{"formula": "Sc2Se2Te", "sg": "No. 8", "xc": "r2SCAN0", "computed band gap [eV]": 1.90}
{"formula": "(110) ordered W0.5Mo0.5Al surface", "sg": "No. 99", "case": "6.8 Å thick layer", "xc": "DFT-HSE06", "computed band gap [eV]": 0.00}
{"formula": "Mg2Rh", "sg": "P-62m", "xc": "HSEsol", "computed band gap [eV]": 0.00}
{"formula": "(100) CsTlCu2Cl4 surface", "sg": "No. 23", "case": "11.1 Å thick layer", "xc": "DFT-HSE06", "computed band gap [eV]": 4.27}
{"formula": "(110) TiNi4 surface", "sg": "No. 87", "case": "15.9 Å thick layer", "xc": "DFT-HSE06", "computed band gap [eV]": 0.00}
{"formula": "(11-20) Ba2IrNiZn6 surface", "sg": "No. 166", "case": "9.9 Å thick layer", "xc": "DFT-HSE06", "computed band gap [eV]": 0.00}
{"formula": "(001) LaFeSi2 surface", "sg": "No. 63", "case": "8.0 Å thick layer", "xc": "DFT-PBEsol", "computed band gap [eV]": 0.00}
{"formula": "Ag2CoIrTe4", "sg": "P2/m", "xc": "DFT-HSE06", "remark": "doubtful", "computed band gap [eV]": 0.41}
{"formula": "CoNi2Al2", "case": "(10-11)-oriented film, thickness ≈ 9 Å, indices referred to the ordered cell, Cu substituted for the outermost Al", "xc": "HSE12s", "computed band gap [eV]": 0.00}
{"formula": "(100) CeAgAs2 surface", "sg": "No. 129", "case": "4.0 Å thick layer", "xc": "optPBE-vdW", "computed band gap [eV]": 0.00}
{"formula": "(010) TaW2Mo surface", "sg": "No. 44", "case": "4.5 Å thick layer", "xc": "r2SCAN+SOC", "computed band gap [eV]": 0.00}
{"formula": "(010) Ba2CaS3 surface", "sg": "No. 71", "case": "12.3 Å thick layer", "xc": "sX-LDA", "computed band gap [eV]": 2.64}